At the LDA level, the (0001) surface of CoNi3 (P63/mmc) (8.0 Å film) shows a calculated energy gap of 0.00 eV.
According to PET-OMAD-S (machine-learned potential), O4 Ru1 W1 (Cmmm) has a cell volume per atom of 10.8 Å3/atom.
At the PBEsol level, the (110) Ni1 Si1 surface (Pmmn) (t_film = 11.0 Å) shows a N(E) within ~0.2 eV of E_F of 0.227 states/eV per atom.
At the rev-vdW-DF2 level, a sheet of Br3 V1 (R-3) (2 layers thick) shows a largest atomic spin magnetic moment of 1.914 Bohr magnetons.
At the LDA level, the (010) surface of Ge2SeTe (Cm) (4.0 Å film) shows an ionization potential (IP) of 5.09 eV.
According to r2SCAN, the (11-20) Hf1 N3 Nb1 Zr1 surface (P3m1) (t_film = 4.8 Å) has a vacuum work function of 3.47 eV.
According to LDA, HfSnO4 (P21/m) has a cell volume per atom of 11.1 Å3/atom.
At the PBEsol level, Al1 B4 In1 N6 (Cm) (remark: doubtful: the cell and its end members may not have kept one structure) shows a ΔH_mix relative to InAl5N6 (Cm) and InB5N6 (Cm) of 138.5 meV/atom.
At the LDA level, the (100) surface of KNi2Se2 (I4/mmm) (7.7 Å film) (remark: doubtful: it includes the strain energy of another functional's geometry) shows a surface energy of 0.52 J/m².
According to PBEsol, Co1 Rh1 (R-3m) (remark: doubtful: it includes the strain energy of another functional's geometry) has a formation energy from the elements of 0.12 eV atom⁻¹.
In experiments on PdS2 (Pbca), the formation enthalpy is -18.7 kcal/mol (298 K). According to PET-OMAD-S (machine-learned potential), orthorhombic PdS2 (Pbca) (remark: doubtful: it includes the strain energy of another functional's geometry) has a formation energy from the elements of -0.33 eV atom⁻¹.
According to PBE, Au3 K1 Na2 Sb2 (R3m) (remark: doubtful: the cell and its end members may not have kept one structure) has a ΔH_mix relative to K3Au3Sb2 (R-3m) and Na3Au3Sb2 (R-3m) of 32.67 meV/atom.
According to SevenNet-l3i5 (machine-learned potential), In3GaN4 (P-43m) has a G_H of 56.30 GPa, a Hill-averaged Young's modulus of 148.6 GPa, a ΔH_mix relative to InN (F-43m) and GaN (F-43m) of 23.89 meV/atom, a Poisson's ratio from the Hill-averaged bulk and shear moduli of 0.320, an empirical Vickers hardness estimate of 8.502 GPa and a polycrystalline P-wave velocity of 5.704 km s⁻¹.
At the r²SCAN+D3(BJ) level, a sheet of Mo1 S2 Te2 W1 (Cm) (2 layers thick) shows an ionization potential (IP) of 5.15 eV.
According to PBE, the (010) Au2 Ba1 O4 Pb1 surface (C2/m) (t_film = 3.8 Å) has an electron affinity of 4.88 eV.
According to PBEsol, a neutral Sn antisite on the Te site in rock salt SnTe (32-atom host supercell, Sn-rich regime) (remark: doubtful) has an E_f of 0.48 eV.
According to rev-vdW-DF2, Bi replacing Se (site 2 of 2) in Mo3 Se4 Te4 W1 (P-6m2) (8.33% Bi doping) has a lattice parameter along the a axis of 3.437 Å, a c of 26.95 Å, a ⟨d_NN⟩ (dopant site, 3-fold coordination) of 2.847 Å and a relative change in volume per atom of 0.609 %.
According to PBE+D3(BJ), Br3 Y1 (C2/m) has a cell volume per atom of 34.3 Å3/atom.
At the PBE+D3(BJ) level, a sheet of WMo3SeTe7 (Pm) (1 layer) shows a cleavage energy E_cl of 0.59 J/m².
At the PBE level, the (11-20) ordered Mg0.5Cd0.5Te surface (P3m1) (t_film = 4.5 Å) shows an ionization potential (IP) of 5.75 eV.
At the PBE level, the (100) Co3 Ge4 Pd1 surface (C2/m) (t_film = 17.3 Å) shows a N(E) within ~0.2 eV of E_F of 0.702 states/eV per atom.
At the HSE06@PBE level, a sheet of In2 Sb4 Se6 Te3 shows a calculated energy gap of 0.61 eV.
According to PBEsol, a sheet of Sn3SSe5 has a lattice parameter along the a axis of 3.783 Å, a lattice parameter b of 19.64 Å and a thickness excluding van der Waals radii of 3.215 Å.
According to PBEsol, Mn replacing Fe in Fe1 Li1 O2 (I41/amd) (1 in every 8 substituted) has a substitution energy of -1.54 eV.
According to LDA, the (11-20) Mg1 O3 Pb1 surface (R3c) (t_film = 10.8 Å) (remark: doubtful: it includes the strain energy of another functional's geometry) has a surface energy of 1.56 J/m².
At the PBEsol level, the (10-10) surface of Ta2WN3 (P-62m) (8.9 Å film) shows a vacuum work function of 4.67 eV.
According to LDA, the (010) La1 O6 Sc2 Y1 surface (Cm) (t_film = 6.9 Å) has an electron affinity of 2.05 eV.
At the PBEsol level, Si4 Ti1 V1 (Amm2) shows a N(E) within ~0.2 eV of E_F of 0.506 states/eV per atom.
According to MEAM (force field), Co1 Fe1 Ni1 (I4mm) has a frequency of the lowest Γ-point optical mode (negative values denote imaginary frequencies) of 130.4 cm⁻¹.
At the PBEsol level, the (010) Ag2 Cu1 Sn1 surface (P21/m) (t_film = 9.1 Å) shows an average nearest-neighbour interatomic distance of 2.710 Å, a vertical distance between the film's topmost and bottommost nuclei of 7.087 Å and a min. internuclear distance of 2.636 Å.
At the PET-OMAD-S (machine-learned potential) level, a neutral Zr vacancy in D023 ZrAl3 (I4/mmm) (40-atom host supercell, Al-rich regime) shows an E_f of 0.63 eV.
According to PBE, the (110) surface of NbRu2Al (P4/mmm) (8.8 Å film) has a N(E) within ~0.2 eV of E_F of 0.570 states/eV per atom.